rev-vdW-DF2 predicts that the transition state for diffusion of F into the Al-terminated θ-CuAl2(001) surface (the most weakly bound atom of an adsorbed layer of 5.5 F atoms/nm² (4 per cell), with the others left on the surface, between its most stable site on the surface and that up to 2.15 Å deep) (remark: the saddle leads to a state with another adatom moved) has a signed vertical distance of F above the clean slab's top atoms of -0.86 Å, a d_min(F–Al) of 2.00 Å, a shortest distance from this fluorine atom to another fluorine atom of the layer of 2.86 Å and a q_Bader(F) of -1.08 e.